- clean (0001) face of Al2O3 in the alpha phase, surface Al atom (bonded to 3 O, and to Cl of the adsorbate; 0.5 Å above the adsorbate-free surface's top heavy atom) beside the adsorbed product of the step HfCl4 → HfCl3* + Cl*, coverage 0.73 per nm²: HSE06 ΔSCF on r2SCAN+rVV10 geometries (remark: its lab check passed, but had no case like this; its calibration, in a metal, may not carry over; the product may have lower forms) Al 2p3/2 XPS binding energy referred to the vacuum level of the surface before adsorption and calibrated to a single measured peak 77.73 eV
- gaseous SnClBr, name: bromochlorotin: ωB97M-V//ωB97X-D3(BJ) (remark: not checked against measurements) ionisation energy (vertical) 9.90 eV, IE_ad 9.69 eV, vertical first electron affinity 1.43 eV, EA_adiab 1.67 eV, anion vertical detachment energy 1.81 eV
- gas-phase reaction Ru(CH3)Cp(CO)2 → Ru(CH3)(CO)2 + Cp: a collision-limit estimate on ωB97M-V//PBE0-D3(BJ) with Lindemann falloff (remark: not checked against measurements; unsure, as CCSD(T) disagrees) upper-limit log10 k (k in s⁻¹) at 300 °C with 100 Pa of N2 as bath gas -16.3
- FeSi-type PtAl: GGA-PBEsol (remark: not checked against measurements) e-ph coupling constant 0.138, transport EPC constant λtr 0.141, logarithmically averaged phonon energy ħω_log 13.9 meV
- pristine (110) facet of Ta, ordered monolayer of the thiol C10H5F17S (R-SH → RS* + ½ H2, R = 1H,1H,2H,2H-perfluorodecyl), 3.72 molecules per nm², 2 per cell: BEEF-vdW on rev-vdW-DF2 geometries (remark: not checked against measurements) grafting energy per molecule from the vapour onto the ungrafted surface (favourable when negative) -3.36 eV, bare-substrate work function 5.01 eV
- gas-phase DEA reaction AlBrI + e⁻ → AlI⁻ + Br: ωB97M-V//ωB97X-D3(BJ) (remark: not checked against measurements) thermochemical threshold at 0 K 1.86 eV
- regular Al-O bond near the interface of Al2O3 on Ga-terminated GaAs(001), 1.2 Å into the amorphous Al2O3 from interface 1, the upper cation-terminated (001) face of GaAs against Al2O3, total charge 0, reaction: Al-O + H2O → Al-OH + H-O: r2SCAN+rVV10 (remark: one path at one site in one model; not checked against measurements) ΔEIS vs. neutral site + H2O(g) -0.87 eV, transition-state energy relative to the isolated neutral site and gas-phase H2O 0.15 eV, EFS − E(site⁰) − E(H2O, gas) 0.06 eV
- Al2O3 on In3GaZn2O8 (both amorphous), O atom (bonded to 3 Al at 1.74 to 1.91 Å; 2.8 Å from the defect's centre; 3.2 Å into the amorphous Al2O3 from the interface) at an O vacancy with added N (charge 0; spin moment 1 μB; 5.3 Å into the amorphous Al2O3 from the interface) in a stack: r2SCAN ΔSCF on HSE06 geometries (remark: atoms' shifts narrowly missed their lab check; one small model of the interface; the mean of any spin-split line) defect-induced shift in the O 1s binding energy of the same atom -0.14 eV